Computed values

* bare GaN(10-10) surface, reaction CBr4(g) → CBr3* + Br* (dissociative adsorption; CBr3 goes to the Ga atom and Br to the N atom) at two bonded surface atoms (bare Ga and bare N), A = 1.32 nm² per surface cell: rev-vdW-DF2//r²SCAN+rVV10 (remark: not checked against measurements) adsorption energy before reaction (negative if bound) -0.97 eV, reaction energy (from the separated reactants to the product) -1.42 eV
* monoclinic (P21/c) ZrO2 with Ca on 3.12% of the cation sites, compensating vacancies on 1.56% of the O sites and uncompensated vacancies on 3.12% of the O sites, stress-free, one quasi-random Zr31CaO61 cell: HSE06 on r²SCAN+rVV10 geometries (remark: not checked against measurements; a structure wasn't relaxed in its final electronic state; sensitive to the k-mesh or electronic state) energy relative to the polar Pca21 phase -49.3 meV per formula unit
* Ta- and N-doped o-Hf0.5Zr0.5O2 (Pca2₁), Ta on 12.5% of cation sites and N on 6.25% of anion sites, zero stress, single Hf14Zr14Ta4O60N4 SQS, homogeneous polarization switching via the tetragonal phase: r2SCAN meta-GGA (remark: the same calculation in r2SCAN+rVV10 missed its lab check; the tetragonal structure is distorted; real films switch at far lower fields) intrinsic coercive field from the path's steepest slope (forward) 12.8 MV/cm, intrinsic coercive field from the path's steepest slope (backward) 13.1 MV/cm
* amorphous gallium-zinc oxide (5:1 Ga:Zn), O atom (bonded to 3 Ga; 2.89 Å from the defect) at interstitial H (charge +1; as a hydroxyl; nearest metals Ga at 2.4 Å, Ga at 2.4 Å, Ga at 2.8 Å, Zn at 2.9 Å and Ga at 3.0 Å): HSE06 on r²SCAN geometries (remark: such values missed their lab check; a learned potential made the glass) quadrupole coupling C_Q of ¹⁷O 6.31 MHz
* surface-fluorinated α-Al2O3(0001), 15.3 F nm⁻², ligand transfer F* + SiFCl3 → Cl* + SiF2Cl2, which hands Cl to a top Al atom (originally bonded to 3 O and 3 F), surface area of 1.37 nm² per cell: HSE06-D3(BJ)//r²SCAN+rVV10 (remark: not checked against measurements) adsorption energy before reaction (negative if bound) -0.39 eV, reaction energy (from the separated reactants to the separated products, in the surface's lowest form found) 0.49 eV
* oxygen vacancy (V_O) in the vicinity of the GeO2/Ge(001) interface, 1.9 Å into the amorphous GeO2 from interface 1, total charge 0, reaction: Ge-Ge + H2O → Ge-OH + H-Ge: RPBE + transition-state theory with a kT/h prefactor (remark: one path at one site in one model; may include a change elsewhere in the stack; not checked against measurements) log10 of the zero-point-corrected forward rate per second (at 125 °C) -6.1, log10 of the zero-point-corrected forward rate per second (at 400 °C) 1.9
* clean (110) surface of rutile-phase SnO2 following HF adsorption to a coverage of 0.8 molecules/nm², surface area of 1.29 nm² per cell: r²SCAN+rVV10 (remark: sensitive to the slab's thickness) highest occupied level of the slab's upper half (relative to vacuum) -7.89 eV, lowest unoccupied level of the slab's upper half (relative to vacuum) -6.41 eV
* Li-Si co-doped h-BN-like GaN (8.33% Li, 16.7% Si of cation sites), constrained to be planar, σ = 0, single SQS configuration, Ga36Si8Li4N48: r2SCAN meta-GGA (remark: not checked against measurements) lattice constant a 3.275 Å, lattice constant c 4.605 Å